Simulation summary

| formula | space group | method | remark | energy of mixing from Pb3Mg2Se2Te3 and Sn3Mg2Se2Te3 in the Immm structure [meV/atom] |
|---|---|---|---|---|
| Sn2PbMg2Se2Te3 | Immm | hybrid DFT (HSE06) | doubtful: the cell and its end members may not have kept one structure | 1.552 |